Simulation summary

Q: What does GGA-PBEsol give for Cu substituting for Ni at the (101) twin boundary in MnP-type NiSi (0.99 solute atoms per nm²) (remark: not checked against measurements; a lower structure may exist)?
A: The segregation energy from the same sort of site in bulk NiSi (negative if bound) at the most stable site is -0.45 eV.